DFT results

## MoCuAl₁₀ (P1̄), neutral Cu antisite on the Al site (next to 10 Al, 1 Cu and 1 Mo), 36-atom cell, from the pure elements
SevenNet-0 (machine-learned potential) results
formation energy: -0.2 eV

## AgSn₅ (Fmmm), neutral Sn vacancy (site 2 of 3), 24-atom cell, Sn-rich
PBEsol results
formation energy: 0.7 eV